DFT results

formula; case; functional; remark; ⁶⁹Ga nuclear quadrupole coupling eQV_zz/h [MHz]; integrated spin magnetization in the atom's Voronoi volume [electrons]
alpha-GaN; P–P defect pair (P(N)–P(N)), charge +1, spin 1/2, about Cs symmetry, nucleus: Ga with 4 N at 1.94 to 1.96 Å, 3.3 Å from the atom with the most spin, mean of 2 alike; DD-PBE0 on HSE06 geometries; this charge is never the stable one; 5.12; 0.001